First-principles data

We ran DD-RSH-CAM on Ce_In in bixbyite In2O3 (Ia-3, no. 206) (Wyckoff position 24d, coordinated by 6 O at an average distance of 2.19 Å) and found that its distance from the Ce atom to its nearest neighbour, O (charge +1) is 2.17 Å and its displacement of the Ce atom from the lattice site (charge +1) is 0.02 Å. We ran r²SCAN on Ce_Li in ferroelectric LiNbO3 (R3c, no. 161) (remark: this charge state isn't settled) and found that its distance from the Ce atom to its nearest neighbour, O (charge -2) is 2.19 Å and its displacement of the Ce atom from the lattice site (charge -2) is 0.60 Å. We ran r²SCAN on Ce_Si in α-quartz O2Si and found that its distance from the Ce atom to its nearest neighbour, O (charge -1) is 2.18 Å and its displacement of the Ce atom from the lattice site (charge -1) is 0.33 Å. When cerium at the germanium position in tetragonal germanium dioxide is calculated with DD-RSH-CAM, the distance from the Ce atom to its nearest neighbour, O (charge +1) is 2.07 Å, the displacement of the Ce atom from the lattice site (charge +1) is 0.28 Å, the distance from the Ce atom to its nearest neighbour, O (charge 0) is 2.08 Å and the displacement of the Ce atom from the lattice site (charge 0) is 0.23 Å. When Ce_La in hexagonal La2O3 (P-3m1, no. 164) is calculated with r²SCAN (remark: this charge state isn't settled), the distance from the Ce atom to its nearest neighbour, O (charge -1) is 2.34 Å, the displacement of the Ce atom from the lattice site (charge -1) is 0.07 Å, the distance from the Ce atom to its nearest neighbour, O (charge -3) is 2.36 Å and the displacement of the Ce atom from the lattice site (charge -3) is 0.15 Å. When Ce on Zr's site in ZrO2 (Pca21) is calculated with DD-RSH-CAM, the distance from the Ce atom to its nearest neighbour, O (charge +2) is 2.10 Å, the displacement of the Ce atom from the lattice site (charge +2) is 0.19 Å, the distance from the Ce atom to its nearest neighbour, O (charge 0) is 2.12 Å, the displacement of the Ce atom from the lattice site (charge 0) is 0.09 Å, the distance from the Ce atom to its nearest neighbour, O (charge -1) is 2.21 Å and the displacement of the Ce atom from the lattice site (charge -1) is 0.13 Å. We ran r²SCAN on Ce_Ga in β-Ga2O3 (C2/m, no. 12) (4i lattice site, nearest-neighbour shell of 6 O atoms, mean separation 2.00 Å) and found that its distance from the Ce atom to its nearest neighbour, O (charge +1) is 2.16 Å and its displacement of the Ce atom from the lattice site (charge +1) is 0.22 Å.